DFT results

Formula & Space group & Method & Result \\
\hline
TiFeIr4Zn2 & P4/mmm & r2SCAN & closest Fe–Ir contact distance 2.60 angstrom; closest Ir–Zn contact distance 2.60 angstrom; closest Ti–Ir contact distance 2.63 angstrom \\
RbMnBr2Cl & R-3m & r2SCAN+U+rVV10 & closest Mn–Cl contact distance 2.52 angstrom; closest Mn–Br contact distance 2.67 angstrom; closest Rb–Br contact distance 3.67 angstrom; closest Rb–Cl contact distance 3.67 angstrom \\
InRh4Te8 & F-43m & r2SCAN+rVV10 & closest Rh–Te contact distance 2.63 angstrom; closest In–Te contact distance 2.78 angstrom \\
CrMn$_{2}$InN & P4/mmm, #123 & r2SCAN & closest Cr–N contact distance 2.02 angstrom; closest Mn–N contact distance 2.04 angstrom; closest Mn–In contact distance 2.87 angstrom \\
Cs$_{2}$KMn$_{2}$Br$_{7}$ & I4/mmm, #139 & r2SCAN+U+rVV10 & closest Mn–Br contact distance 2.64 angstrom; closest Cs–Br contact distance 3.60 angstrom; closest K–Br contact distance 3.67 angstrom \\
MnCrTe$_{4}$ & P2/m, #10 & r2SCAN+rVV10 & closest Mn–Te contact distance 2.69 angstrom; closest Cr–Te contact distance 2.70 angstrom \\
Ti4Nb2In3C3 & C2/c & r2SCAN & closest Ti–C contact distance 2.12 angstrom; closest Nb–C contact distance 2.14 angstrom; closest Ti–In contact distance 3.02 angstrom \\
Tl$_{2}$BaP$_{4}$O$_{12}$ & I-4, #82 & r2SCAN & closest P–O contact distance 1.48 angstrom; closest Ba–O contact distance 2.67 angstrom; closest Tl–O contact distance 2.91 angstrom \\
C$_{17}$H$_{18}$N$_{2}$O & P2$_{1}$, #4 & r2SCAN+rVV10 & closest H–N contact distance 1.03 angstrom; closest C–H contact distance 1.08 angstrom; closest C–O contact distance 1.23 angstrom; shortest C–C distance 1.39 angstrom; shortest N–N distance 1.39 angstrom \\
Ba$_{3}$Ge$_{2}$Bi$_{3}$ & C2/m, #12 & r2SCAN+rVV10 & shortest Ge–Ge distance 2.65 angstrom; closest Ge–Bi contact distance 2.75 angstrom; shortest Bi–Bi distance 3.44 angstrom; closest Ba–Ge contact distance 3.45 angstrom; closest Ba–Bi contact distance 3.51 angstrom \\
BaIrAsF & P4/nmm, #129 & r2SCAN & closest Ir–As contact distance 2.47 angstrom; closest Ba–F contact distance 2.62 angstrom \\
Mg$_{2}$Au$_{4}$Al$_{3}$ & Cmce, #64 & r2SCAN & closest Au–Al contact distance 2.53 angstrom; closest Mg–Au contact distance 2.84 angstrom \\
YIr6Ge4 & P-6m2 & r2SCAN & closest Ir–Ge contact distance 2.44 angstrom; closest Y–Ge contact distance 3.09 angstrom \\
Y$_{8}$ZnTe$_{4}$S$_{3}$ & R-3m, #166 & r2SCAN+rVV10 & closest Y–S contact distance 2.77 angstrom; closest Y–Zn contact distance 2.79 angstrom; closest Y–Te contact distance 3.09 angstrom \\
Zr$_{2}$VN$_{2}$ & C2/m, #12 & r2SCAN & closest V–N contact distance 1.97 angstrom; closest Zr–N contact distance 2.21 angstrom \\
Ag$_{2}$Sc$_{2}$TiS$_{6}$ & P-31m, #162 & r2SCAN & closest Ti–S contact distance 2.46 angstrom; closest Sc–S contact distance 2.57 angstrom; closest Ag–S contact distance 2.76 angstrom \\